According to harmonic transition-state theory on optB88-vdW//rev-vdW-DF2, the reaction Al(CH3)2(Cp)* → Al(CH3)(Cp)* + CH3* on Al-terminated Al3Ti(110) (remark: the same calculation in rev-vdW-DF2 missed its lab check on barriers; no saddle was found on the path; a reactant or product has no intact minimum) has a log10 of the reverse rate coefficient in s⁻¹ per surface site at 300 °C, for unit coverages of the reacting species of 10.8.
At the harmonic transition-state theory on RPBE//rev-vdW-DF2 level, the reaction Co(CH3NC(CH3)NCH2)* → Co* + CH3NC(CH3)NCH2* on Co/Si-terminated CoSi(100) precovered with 6.8 SiCl per nm² (in-plane cell area 1.17 nm²) (remark: the layer rearranges into a higher form than its reference, and a lower one may exist; an adsorbed state may be short-lived; the layer has a lower arrangement that the search missed; the saddle has no imaginary mode on a rigid slab; the layer rearranges into a lower form than its reference) shows a log10 of the reverse rate coefficient in s⁻¹ per surface site at 300 °C, for unit coverages of the reacting species of 6.4.
According to harmonic transition-state theory on rev-vdW-DF2, the TaI₅* + Al* -> TaI₄* + AlI* step on the Al-terminated Al₃Ta(110) slab (remark: this method missed its lab check on barriers; the surface itself rearranges; close to its periodic image, so may depend on the cell's size) has a log10 of the reverse rate coefficient in s⁻¹ per surface site at 300 °C, for unit coverages of the reacting species of 3.3.
According to harmonic transition-state theory on RPBE//rev-vdW-DF2, cleavage of iodine from surface-bound SiI₃CH₃, with SiI₂CH₃ and I both staying adsorbed, on tetragonal MoSi₂(112) terminated by silicon has a log10 of the reverse rate coefficient in s⁻¹ per surface site at 300 °C, for unit coverages of the reacting species of -2.9 and a base-10 logarithm of the reactive sticking coefficient at 300 °C of -10.1.
At the harmonic transition-state theory on r²SCAN+rVV10//rev-vdW-DF2 level, MoF₅* + AlH₃F* → MoHF₅* + AlH₂F* on Mo(110) (remark: the same calculation in rev-vdW-DF2 missed its lab check on barriers; only an estimate, as no saddle converged; a reactant or product has no intact minimum) shows a log10 of the reverse rate coefficient in s⁻¹ per surface site at 300 °C, for unit coverages of the reacting species of 2.9.
According to harmonic transition-state theory on RPBE//rev-vdW-DF2, the reaction RuH(PF2)2(PF3)2* → RuH(PF2)(PF3)2* + PF2* on Ru(0001) (remark: the saddle has no imaginary mode on a rigid slab; the path may not begin at the reactant's pose) has a log10 of the reverse rate coefficient in s⁻¹ per surface site at 300 °C, for unit coverages of the reacting species of 7.6.
At the harmonic transition-state theory on optB88-vdW//rev-vdW-DF2 level, the reaction Al(iPr-amd)I2* → Al(iPr-amd)I* + I* on Al/Co-terminated CoAl(110) (iPr-amd: N,N'-diisopropylacetamidinate) (remark: the same calculation in rev-vdW-DF2 missed its lab check on barriers; a bond is so stretched that an adsorbate may be little more than its pieces; the program warned about an electronic state) shows a log10 of the reverse rate coefficient in s⁻¹ per surface site at 300 °C, for unit coverages of the reacting species of 8.2.
According to harmonic transition-state theory on optB88-vdW//rev-vdW-DF2, the reaction Al(CH3CH(CH2)CH3)(hfac)* → Al(CH3CH(CH2)CH3)* + hfac* on Al-terminated θ-CuAl2(001) (hfac: hexafluoroacetylacetonate) (remark: the same calculation in rev-vdW-DF2 missed its lab check on barriers; the surface itself rearranges; the barrier may be too low, as DFT didn't follow the whole path) has a log10 of the reverse rate coefficient in s⁻¹ per surface site at 300 °C, for unit coverages of the reacting species of 5.2.
At the harmonic transition-state theory on RPBE//rev-vdW-DF2 level, the N₂H₄ + Cl → NH₂NH + HCl reaction with all species adsorbed on Ir(111) shows a log10 of the reverse rate coefficient in s⁻¹ per surface site at 300 °C, for unit coverages of the reacting species of 12.6.
According to harmonic transition-state theory on rev-vdW-DF2, cleavage of hydrogen from surface-bound CH₂CHCHC, with CHCHCHC and H both staying adsorbed, on tetragonal WSi₂(112) terminated by silicon (remark: this method missed its lab check on barriers) has a log10 of the reverse rate coefficient in s⁻¹ per surface site at 300 °C, for unit coverages of the reacting species of 3.5.
According to harmonic transition-state theory on RPBE//rev-vdW-DF2, SiCl₄(a) → SiCl₃(a) + Cl(a) on the Cu(111) facet has a log10 of the reverse rate coefficient in s⁻¹ per surface site at 300 °C, for unit coverages of the reacting species of -0.2 and a base-10 logarithm of the reactive sticking coefficient at 300 °C of -17.3.
At the harmonic transition-state theory on rev-vdW-DF2 level, the Si₃H₈* → SiH₃SiH₂* + SiH₃* step on ruthenium/silicon-terminated CsCl-type RuSi(110) (remark: this method missed its lab check on barriers; a bond is so stretched that an adsorbate may be little more than its pieces; the barrier may be too low, as DFT didn't follow the whole path; it probably has a faster way to split) shows a log10 of the reverse rate coefficient in s⁻¹ per surface site at 300 °C, for unit coverages of the reacting species of 3.0.
According to harmonic transition-state theory on RPBE//rev-vdW-DF2, the reaction Si₂H₆* + Cl* → SiH₃SiH₂* + HCl* on Rh(111) precovered with 6.0 Cl per nm² (in-plane cell area 1.01 nm²) (remark: a bond is so stretched that an adsorbate may be little more than its pieces; an adsorbed state may be short-lived; the path may rise further; only an estimate, as no saddle converged) has a log10 of the reverse rate coefficient in s⁻¹ per surface site at 300 °C, for unit coverages of the reacting species of -7.4.
According to harmonic transition-state theory on rev-vdW-DF2, the reaction CHCHCHCHCHC* → CHCHCCHCHC* + H* on Si-terminated C49-TiSi2(021) (axes a < c < b) (remark: this method missed its lab check on barriers; the surface itself rearranges; the barrier may be far too high, as the path may not begin at the reactant's lowest pose) has a log10 of the reverse rate coefficient in s⁻¹ per surface site at 300 °C, for unit coverages of the reacting species of 2.3.
At the harmonic transition-state theory on RPBE//rev-vdW-DF2 level, the elementary step cyclo[CH(SiI₃)CHCHCHCH]_ads → Cp_ads + SiI₃_ads at the silicon-terminated CoSi₂(111) surface shows a log10 of the reverse rate coefficient in s⁻¹ per surface site at 300 °C, for unit coverages of the reacting species of -1.8 and a base-10 logarithm of the reactive sticking coefficient at 300 °C of -20.3.
At the harmonic transition-state theory on RPBE//rev-vdW-DF2 level, the reaction Ti(CH3)* → Ti* + CH3* on Al-terminated γ-TiAl(110) shows a log10 of the reverse rate coefficient in s⁻¹ per surface site at 300 °C, for unit coverages of the reacting species of 9.9.
At the harmonic transition-state theory on rev-vdW-DF2 level, the elementary step SiFI* + * → SiI* + F* on NbSi₂(10-12) with Si termination (remark: this method missed its lab check on barriers; a pose with a barely broken bond is lower; the surface itself rearranges) shows a log10 of the reverse rate coefficient in s⁻¹ per surface site at 300 °C, for unit coverages of the reacting species of 5.7.
At the harmonic transition-state theory on RPBE//rev-vdW-DF2 level, the reaction AlH(CH3)2F* → Al(CH3)2F* + H* on Al/Ir-terminated IrAl(110) shows a log10 of the reverse rate coefficient in s⁻¹ per surface site at 300 °C, for unit coverages of the reacting species of 10.9.
At the harmonic transition-state theory on rev-vdW-DF2 level, the bond scission step H₂O* → OH* + H* on the Al/Ni-terminated (110) facet of NiAl at an initial coverage of 10.7 O* per nm² (in-plane cell area 0.94 nm²) (remark: this method missed its lab check on clean surfaces' barriers; the surface itself rearranges; an adsorbed state may be short-lived; the barrier may be too high, as the path starts above the reactants' lowest state) shows a log10 of the reverse rate coefficient in s⁻¹ per surface site at 300 °C, for unit coverages of the reacting species of 1.3.